Calculated properties

- MoHf2C3 (P63mc, No. 186): LAK (remark: doubtful: the average over energy may be far from the value at the Fermi level itself, and can even change the other way) DOS within ~0.4 eV of E_F 0.644 states/eV per atom
- Li3TlTe3 (Pm-3m, No. 221): revPBE+D3(BJ) (remark: doubtful) DOS within ~0.4 eV of E_F 0.356 states/eV per atom